At the HSE06 level, interstitial H in Mg2SnGeP4 in I-4 shows a transition level above valence band (+1/-1) of 1.51 eV and a transition level below conduction band (+1/-1) of 0.77 eV. According to PBE0, Al$_{\mathrm{Ge}}$-F$_{\mathrm{O}}$ in alpha-quartz germanium(IV) oxide in P3$_{1}$21, trigonal (remark: Al_Ge–F_O(-2) is lower with its parts further apart) has a transition level above valence band (0/-2) of 5.85 eV. According to DD-RSH-CAM, a Vac$_{\mathrm{Cl}}$ center in Suzuki phase Na$_{6}$CdCl$_{8}$ (site 24e at 0.24 0 0) has a transition level above valence band (+1/0) of 5.85 eV, a transition level below conduction band (+1/0) of 2.25 eV, a transition level above valence band (0/-1) of 5.87 eV and a transition level below conduction band (0/-1) of 2.23 eV. At the HSE06 level, a Vac$_{\mathrm{O}}$ center in beta-bismuth sesquioxide (site 8e at 0.18 0.21 0.55) (remark: further charges may be stable) shows a transition level above valence band (+2/0) of 2.59 eV and a transition level below conduction band (+2/0) of 0.09 eV. According to HSE06, a Si$_{\mathrm{N}}$ center in In$_{2}$(CN$_{2}$)$_{3}$ in R$\bar{3}$c, rhombohedral (remark: further charges may be stable) has a transition level above valence band (+3/+1) of 2.09 eV, a transition level below conduction band (+3/+1) of 1.28 eV, a transition level above valence band (+1/-1) of 2.27 eV and a transition level below conduction band (+1/-1) of 1.09 eV. According to r²SCAN+rVV10 with HSE06 band edges, a Mg dopant on a Sm site in rhombohedral NaSmSe2 in R-3m (remark: 4f levels left out) has a transition level above valence band (0/-1) of 0.39 eV and a transition level below conduction band (0/-1) of 2.15 eV. At the HSE06 level, a Sn$_{\mathrm{In}}$ center in indium trinitrate (In(NO$_{3}$)$_{3}$) in Cc, monoclinic shows a transition level above valence band (+1/-1) of 2.72 eV and a transition level below conduction band (+1/-1) of 2.58 eV. According to r2SCAN, Ga on Al's site next to Si on Al's site in α-Al2O3 in R-3c (remark: some electrons of Ga_Al–Si_Al(-3) may be the host's own) has a transition level above valence band (-1/-3) of 6.58 eV.